Calculated properties

LiTaTeO6 (R3) by r²SCAN+rVV10 → theoretical Kane energy EP of the lowest direct interband transition 0.12 eV